Calculated properties

Ir4ZnGa3 in P4/mmm / r²SCAN / calculated Eg 0.0 eV
KNaTe in Pnma / r2SCAN+rVV10 / calculated Eg 2.7 eV
Ba16BiAl31O64 in P1 / HSE06 / calculated Eg 4.7 eV
CaPrAlO4 in I4mm / r²SCAN (remark: 4f levels left out) / calculated Eg 3.5 eV
SrHf7O15 in P-1 / DD-r2SCANH with spin-orbit coupling / calculated Eg 6.7 eV
AgMg2GaTe4 in I-42m / DD-r2SCANH with spin-orbit coupling / calculated Eg 2.3 eV
TiTe7S8O32 in P1 / G0W0 with spin-orbit coupling / calculated Eg 5.0 eV
open-framework Si (Si24) / HSE06 / calculated Eg 1.0 eV; vs observed: band gap = 1.35 eV (Si24, quasi-direct)